WRuN2 [P63/mmc]
functional: PET-MAD-S 1.6 (machine-learned potential)
bulk modulus B: 308 GPa

alpha-Sn [Fd-3m]
functional: DFT (PBE)
bulk modulus B: 36 GPa
experiment: bulk modulus 42.6 GPa (α (diamond cubic))

Fe4Co3Ni [P4/mmm]
functional: PET-OMat-S (machine-learned potential)
bulk modulus B: 165 GPa

Sn8SiC [Imm2]
functional: DFT-LDA
bulk modulus B: 58 GPa